Calculated properties

- tetragonal CdGeNa₂Se₄ in I4̄: HSEsol calculated band gap Eg 2.52 eV